Computed values

crystal  space group  method  lowest zone-centre optic mode frequency (negative when imaginary) [cm^-1]
cubic TiRuRhIn  F-43m, #216  SevenNet-0 (machine-learned potential)  69.58